Computed values

[RPBE//r2SCAN+rVV10] Ge monolayer on Si(001)-(2×1), bare except at the reaction site, reaction SiHCl2* → SiCl2* + H* (decomposition of an adsorbed fragment; the group's H moves to a surface Ge atom that is two bonds from its site) at the two atoms of one dimer (Ge-SiHCl2 and Ge-H), 2.36 nm² slab cell (remark: not checked against measurements; a bare dimer is flat rather than buckled in some state; the reference surface relaxed to a lower form): reaction energy ΔE = 1.00 eV, reaction energy to the product, at the best site found = -0.15 eV
[r2SCAN+rVV10] a-GeO2, reaction Ge-O + HBr → Ge-Br + H-O of one molecule with one Ge-O bond, scission of a representative 1.75 Å bond, with 4 O around the attacked germanium and 2 Ge subtending 135° at the leaving oxygen (remark: this method missed its lab check on reaction energies; a learned potential made the glass; the attacked bond doesn't fully break): ΔE_r with respect to the isolated gas molecule and the empty glass host (exothermic if < 0) = 0.19 eV
[rev-vdW-DF2] the reaction SiH4* → SiH3* + H* on Si-terminated Mo3Si(110) precovered with 6.7 I per nm², 1.35 nm² cell (remark: not checked against measurements; an adsorbed state may be short-lived): reaction energy for separately adsorbed reactants and products = 0.30 eV
[optB88-vdW//rev-vdW-DF2] the reaction Me-amd* → CH3NC(CH3)NCH2* + H* on Al/Cu-terminated η2-CuAl(001) (axes b < c < a), Me-amd: N,N'-dimethylacetamidinate (remark: not checked against measurements): reaction energy for separately adsorbed reactants and products = 0.09 eV
[r2SCAN+rVV10//rev-vdW-DF2] reaction AlH(acac)* → Al(acac)* + H* on Al/Cu-terminated θ-CuAl2(101), acac: acetylacetonate (remark: this method puts whole depositions too far uphill): reaction energy for separately adsorbed reactants and products = 0.19 eV
[rev-vdW-DF2//r2SCAN+rVV10] clean TiN(100), reaction Ta(NMe2)5 → Ta(NMe2)4* + NMe2* (dissociative adsorption), 1.16 nm² slab cell (remark: not checked against measurements; the path was followed in a higher electronic state): energy change on going from the separated reactants to the product = -1.16 eV
[r2SCAN+rVV10//rev-vdW-DF2] SiH2I2* dissociation to SiH2I* and I* on the Ni/Si-terminated NiSi(111) surface at a preadsorbed Cl coverage of 6.9 nm⁻², simulation cell of 1.16 nm² in the surface plane (remark: not checked against measurements; it may split as it lands): reaction energy for separately adsorbed reactants and products = -0.52 eV
[optB88-vdW//rev-vdW-DF2] SiH2SiH2_ads → 2 SiH2_ads on HfSi(210) (Si termination, b < c < a) (remark: not checked against measurements): reaction energy for separately adsorbed reactants and products = 0.18 eV
[optB88-vdW//rev-vdW-DF2] the reaction CCHCHC* → CHCHC* + C* on Si-terminated hexagonal MoSi2(10-11) (remark: not checked against measurements): reaction energy for separately adsorbed reactants and products = -0.12 eV
[r2SCAN+rVV10] a-GeSe2, reaction Se-Se + H2S → Se-SH + H-Se of one molecule with one Se-Se bond, arithmetic mean across 3 typical bonds (remark: this method missed its lab check on reaction energies; a learned potential made the glass; many such bonds gave no path): ΔE_r with respect to the isolated gas molecule and the empty glass host (exothermic if < 0) = 0.21 eV
[r2SCAN+rVV10//rev-vdW-DF2] surface step MoCl5* + SiH3* → MoCl4* + SiH3Cl* on the silicon-terminated (110) face of Mo5Si3 (remark: this method puts whole depositions too far uphill; a bond is so stretched that an adsorbate may be little more than its pieces): reaction energy for separately adsorbed reactants and products = -0.31 eV
[r2SCAN+rVV10] bare alpha-quartz SiO2 (0001) with bridging-oxygen (siloxane) termination, reaction H2 → H* + H* (dissociative adsorption), periodic cell with a 1.44 nm² cross section (remark: not checked against measurements; another bond may react more easily; may be largely strain): relative energy of the product (non-interacting reactants taken as zero) = 2.50 eV